DFT (r2SCAN) gives Ca5Pd [Pmma] an EFG V<sub>zz</sub> (Pd) of -3.54 ×10²¹ V/m², a Pd-site field-gradient asymmetry parameter of 0.91, a Pd quadrupolar coupling constant C<sub>Q</sub> (absolute value) of 56.4 MHz and a position of the highest-frequency peak in the palladium NQR spectrum of 15.1 MHz.
DFT (r2SCAN) gives CeCoSi [P4/nmm, No. 129] a μ<sub>0M</sub> of 0.078 T and a spin polarization ratio at the Fermi level of 37 %.
DFT (r2SCAN) predicts that ordered ZnSe<sub>0.2</sub>S<sub>0.8</sub> [P3m1, No. 156] has an average QTAIM charge of Zn of 0.94 e, an average QTAIM charge of Se of -0.84 e and an average QTAIM charge of S of -0.97 e.
r2SCAN+rVV10 gives Cs<sub>3</sub>K<sub>2</sub>NaI<sub>6</sub> [C2/m, No. 12] a Na quadrupolar coupling constant C<sub>Q</sub> (absolute value) of 0.262 MHz and a position of the highest-frequency peak in the sodium NQR spectrum of 0.140 MHz.
DFT (r2SCAN) predicts that Cu2HgGeSe2S2 [Fmm2] has a DOS effective mass m<sub>d</sub>* of the conduction band of 0.087 m_e, an effective DOS N<sub>c</sub> (T = 300 K) of 6.5e+17 per cm³, an energy separation to the next conduction band of 1.97 eV, a hole eff. mass of 0.95 m_e, a m*<sub>DOS</sub>,h of 2.0 m_e and a hole effective density of states (Nv) at 300 K of 7.2e+19 per cm³.
r2SCAN+SOC gives ordered In<sub>1.5</sub>Ga<sub>0.5</sub>F<sub>3</sub> [Fmmm, No. 69] a spin-splitting energy ΔE (VB) of 0.00 meV, a coefficient α of the SOC-induced valence-band spin splitting of 0.00 eV Å, a conduction-band spin splitting Δ<sub>c</sub> of 0.00 meV and a conduction-band spin-splitting constant α of 0.00 eV Å.
DFT (r2SCAN) predicts that Y<sub>8</sub>Si<sub>3</sub>PS<sub>4</sub> [R-3m, No. 166] has a bulk modulus K of 79 GPa.
DFT (r2SCAN) predicts that Y<sub>6</sub>FeAl<sub>2</sub> [P-62m, No. 189] has a net magnetic moment μ of 0.14 μ_B/atom.
r2SCAN+SOC gives CsKMoO<sub>4</sub> [P2<sub>1</sub>/m, No. 11] a spin-splitting energy ΔE (VB) of 0.00 meV, a coefficient α of the SOC-induced valence-band spin splitting of 0.00 eV Å, a conduction-band spin splitting Δ<sub>c</sub> of 0.00 meV and a conduction-band spin-splitting constant α of 0.00 eV Å.
DFT (r2SCAN) gives LaRhGa<sub>6</sub> [P4/mmm, No. 123] (remark: metallic, and in good metals electrons carry most of the heat) a Wiedemann–Franz electronic thermal conductivity at 300 K of 34 W/m-K, a K/μ of 2.32, a longitudinal elastic wave velocity (v<sub>l</sub>) of 4.48 km s⁻¹, a shear sound velocity of 2.34 km s⁻¹, a v<sub>m</sub> of 2.62 km s⁻¹, a Debye temperature (Θ<sub>D</sub>) of 294 K and a minimum lattice thermal conductivity of 0.72 W/m-K.
r2SCAN+rVV10 predicts that Rb<sub>2</sub>PdCrS<sub>4</sub> [Fddd, No. 70] has a net magnetic moment μ of 0.00 μ_B/atom.
DFT (r2SCAN) gives ordered V<sub>3</sub>Sn<sub>0.75</sub>Si<sub>0.25</sub> [Pmmm, No. 47] a formation energy from the elements of -0.20 eV per atom.